{"compound": "(101) surface of α-cristobalite SiO2 with a single-silanol density of 4.9 nm⁻²", "system": "surface O atom (bonded to Si, and to Ru of the adsorbate; accepting an H bond from O; 0.4 Å below the adsorbate-free surface's top heavy atom) beside the adsorbed product of the step O-H* + RuCp2 → O-Ru(C5H5)* + CpH, surface coverage 0.61 nm⁻²", "method": "r2SCAN+rVV10", "remark": "the product may have lower forms", "bond length d(O-Si) [Å]": 1.59, "surface–adsorbate O–Ru bond length [Å]": 2.06, "length of the hydrogen bond accepted from oxygen, measured between H and the acceptor [Å]": 2.10}